A sheet of HfCrS2Te2 [P2/m] (1 layer) was studied in rev-vdW-DF2, where its magnetization M equals 0.42 μ_B/atom.
The (100) surface of BaIrNiAs2 [I-4m2] (4.0 Å film) was studied in rev-vdW-DF2 (remark: doubtful: it includes the strain energy of another functional's geometry), where its γ_surf equals 0.89 J/m².
ordered In0.6Al0.4P [C2/m, no. 12] was studied in DFT-PBEsol, where its θ_D^el equals 347.5 K.
Within DFT-HSE06, a (10-10)-oriented surface of Ga3 Rh1 Sn2 Y3 [P-62m, no. 189] (t_film = 6.2 Å) is found to have a workfunction of 3.71 eV.
The point defect Fe_Ru in La2 Ni3 Ru1 Si4 [P-4m2, no. 115] (1/4 substitution) was studied in BEEF-vdW (remark: doubtful: it includes the strain energy of another functional's geometry), where its ΔE_sub equals 0.82 eV.
Ca6 S1 Se1 Te4 [C2/m, no. 12] was studied in DFT-HSE06, where its volume per atom equals 29.9 A^3/atom.
Sb1 Te1 [P-3m1, no. 164] was studied in HSE06+D3(BJ), where its calculated energy separation between the highest filled and lowest empty states equals 0.034 eV.
Within N12, Al1 Au1 Te2 [I-42d, no. 122] is found to have a bulk modulus K of 54 GPa.
Within B1WC, Mn substituting for Rh in CaAgRhH6 [F-43m] (1 in 4) is found to have a calculated energy separation between the highest filled and lowest empty states of 2.076 eV, a total magnetic moment per cell of 2 μB and a largest single-site spin moment (m_max) of 2.062 μB.
Within TASK, the neutral point defect Va_In (site 2 of 4) in B1 Ga3 In4 P8 [P2, no. 3] (simulation box of 32 atoms) (remark: doubtful: the moment doesn't fit the electron count, so bands are partly filled on this k-mesh) is found to have a total magnetic moment per cell of 1.565 μB and a largest single-site spin moment (m_max) of 0.342 μB.
Within SCAN+rVV10, Mg substituting for In (site 2 of 3) in In5AlP6 [Pmm2] (1 in 10) (remark: doubtful: it includes the strain energy of another functional's geometry) is found to have a ΔE_sub of 0.24 eV.
Co4 Ni1 Si10 [I4/mmm, no. 139] was studied in GFN1-xTB (tight binding), where its C44 equals 51.81 GPa and its Poisson's ratio ν_H in the Hill approximation equals 0.376.
Within DFT-HSE06, F6 Ga1 In2 Na1 [Fm-3m, no. 225] is found to have a calculated largest E_g near the Fermi energy of 4.092 eV and a calculated energy separation between the highest filled and lowest empty states of 4.092 eV.
Within r2SCAN+D3(BJ), a 2D sheet of Al1 P1 S1 Si1 [P3m1, no. 156] (2L) is found to have a directional harmonic mean hole mass ⟨1/m_h*⟩⁻¹ of 3.695 m_e.
Within DFT-PBEsol, Bi1 Cd2 Sb1 Tl6 [Pm, no. 6] is found to have a bulk modulus K of 38 GPa.
The (11-20) surface of LiLuTe2 [P-3m1] (4.2 Å film) was studied in DFT-HSE06, where its calculated smallest valence-to-conduction band gap at the same k-point equals 2.562 eV.
Within PBEsol+DMFT, CaIrNi [C2/m] is found to have a largest long-lived d-shell local moment in the paramagnetic state of 0.148 μB and an instantaneous d-shell moment (maximum over sites) of 0.993 μB.
A (110)-oriented surface of Mg1 Pd2 Y1 [P4/mmm, no. 123] (t_film = 7.1 Å) was studied in r2SCAN+D3(BJ), where its workfunction equals 3.62 eV.
Within DFT-PBEsol, a (001)-oriented surface of Mn4 P2 U1 [P42/mnm, no. 136] (t_film = 5.4 Å) (remark: doubtful) is found to have an average nearest-neighbor distance of 2.331 Å, a height difference between the highest and lowest nuclei in the film of 3.889 Å and a minimum interatomic distance of 2.222 Å.
Within DFT-r2SCAN, a (10-10)-oriented surface of Ga3 Rh1 Sc2 [P63/mmc, no. 194] (t_film = 4.5 Å) is found to have a calculated energy gap of 0.00 eV.
Within r2SCAN+SOC, Na substituting for In in Nb3In [Pm-3n] (1 in 8) is found to have a density of states N(E) averaged over approximately E_F ± 0.4 eV of 1.222 states/eV per atom.
Within rev-vdW-DF2, As1 P2 Y4 [P21/m, no. 11] is found to have a density of states N(E) averaged over approximately E_F ± 0.4 eV of 0.601 states/eV per atom.
Within HISS, the (110) surface of NaO2Cl [C2/c] (12.9 Å film) (remark: doubtful: it includes the strain energy of another functional's geometry) is found to have a γ_surf of 0.12 J/m².
Within DFT-HSE06, the point defect Co_Pt in Au3 Pt1 [P-6m2, no. 187] (1/9 substitution) (remark: doubtful: the run may have ended in a false, metastable or unconverged electronic or spin state) is found to have a ΔE_sub of -0.19 eV.